First-principles data

Formula, Symmetry, Case, Theory, Average Cd–Se nearest-neighbor distance [Å], Average Zn–Se nearest-neighbor distance [Å]
Cd0.114Zn0.886Se, P63mc, random-alloy phase, r2SCAN+rVV10, 2.61, 2.45